Calculated properties

formula  system  theory  remark  log10 of the defect diffusion coefficient in cm²/s for charge state +2 at 100 °C  log10 of the defect diffusion coefficient in cm²/s for charge state +2 at 200 °C  log10 of the defect diffusion coefficient in cm²/s for charge state +2 at 300 °C  log10 of the defect diffusion coefficient in cm²/s for charge state +2 at 400 °C
oxygen vacancy in amorphous mixed In–Ga oxide, metal ratio In:Ga = 1:2  sample #1, 180 atoms  r²SCAN + transition-state theory  a learned potential made the glass; not checked against measurements; a lower path may be missing  -16.0  -12.7  -10.5  -9.0